{"formula": "Br1 H1", "sg": "Pnma, No. 62", "case": "(0 1 0) face", "xc": "r2SCAN+D4", "surface energy γ [J m⁻²]": 0.07}